Compound, Case, Functional, d_C–C of the adsorbed species [Å], C-O bond length of the adsorbed species [Å]
CH₃CH(CH₃)OH on the Ru(0001) surface at a trimethylenemethane precoverage of 2.9 nm⁻², "1.02 nm² cell, tmm: trimethylenemethane", rev-vdW-DF2, 1.52, 1.44